Computed values

compound, symmetry, functional, E_form [eV atom⁻¹]
TiV3In2Ge2, P3m1, PET-OMat-S (machine-learned potential), 0.12
CsNa2BiSe4, I-42m, hybrid DFT (HSE06), -0.79
Rh2CuAl3, P4/mmm, vdW-DF3-opt1, -0.80
Ga2AlNAs2, P-3m1, DFT (PBEsol), 0.07